We ran PBEsol on MnCoNi2 intermetallic (No. 47) and found that its formation energy is 0.00 eV per atom.
When Hg3S2Se (No. 156) is calculated with Stillinger-Weber (force field), the shear modulus (Hill average) is 22.21 GPa, the Young's modulus (Hill average) is 59.55 GPa, the elastic constant C11 is 93.89 GPa, the elastic constant C12 is 49.15 GPa, the elastic constant C13 is 44.26 GPa and the elastic constant C33 is 97.90 GPa.